[PET-MAD-S 1.6 (machine-learned potential)] BaSnF4 (Amm2): bulk elastic modulus = 44 GPa
[MACE-MPA-0 (machine-learned potential)] Y6Si3TeS2 (C2/m, No. 12): bulk elastic modulus = 72 GPa
[DFT-PBEsol] palladinite (palladium(II) oxide): bulk elastic modulus = 183 GPa
[hybrid DFT (HSE06)] NbMo2C2 (R-3m, No. 166): bulk elastic modulus = 307 GPa
[PET-MAD-S 1.6 (machine-learned potential)] NbWC (P3m1, No. 156): bulk elastic modulus = 261 GPa
[PET-OMat-S (machine-learned potential)] Li5Ag3 (Cmmm) (remark: doubtful: it relaxed to a cell whose proportions differ from the given one's by over 8%): bulk elastic modulus = 31 GPa
[DFT-PBEsol] GaAlB2N4 (Cm): bulk elastic modulus = 260 GPa
[DFT-PBEsol] Ra4BiP3H4 (R3m, No. 160): bulk elastic modulus = 29 GPa
[hybrid DFT (HSE06)] Zr2In (I4/mmm, No. 139): bulk elastic modulus = 97 GPa
[hybrid DFT (HSE06)] Cu2SiS3 (Imm2): bulk elastic modulus = 79 GPa
[PET-OMAD-S (machine-learned potential)] L10 TaIr: bulk elastic modulus = 279 GPa
[DFT-PBEsol] ordered ZrTiSi0.5Ge0.5 (Imma, No. 74): bulk elastic modulus = 140 GPa
[DFT-PBEsol] NaAg2GaCl6 (R3, No. 146): bulk elastic modulus = 34 GPa
[MACE-MPA-0 (machine-learned potential)] Na2K3Br5 (C2/m): bulk elastic modulus = 15 GPa
[DFT-PBEsol] ZrAuGa2 (P4/mmm, No. 123): bulk elastic modulus = 130 GPa
[MACE-MPA-0 (machine-learned potential)] Z-phase TaCrN: bulk elastic modulus = 267 GPa
[DFT-PBEsol] Mo2SiGe3 (Cm): bulk elastic modulus = 189 GPa
[MACE-MPA-0 (machine-learned potential)] MoRu2Cu (I4/mmm, No. 139): bulk elastic modulus = 255 GPa
[GFN1-xTB (tight binding)] Rh7Sn (Fm-3m): bulk elastic modulus = 213 GPa
[DFT-PBEsol] ordered Zr2Sn0.5Ge0.5 (Imma, No. 74): bulk elastic modulus = 116 GPa
[PET-OMat-S (machine-learned potential)] Hf2NbCN2 (I4mm, No. 107): bulk elastic modulus = 257 GPa
[DFT-PBEsol] LiRhS2 (P-3m1, No. 164): bulk elastic modulus = 75 GPa
[hybrid DFT (HSE06)] MgPdZn2 (P4/mmm, No. 123): bulk elastic modulus = 92 GPa
[PET-OMat-S (machine-learned potential)] Y4MoAl3 (I4/mmm, No. 139): bulk elastic modulus = 67 GPa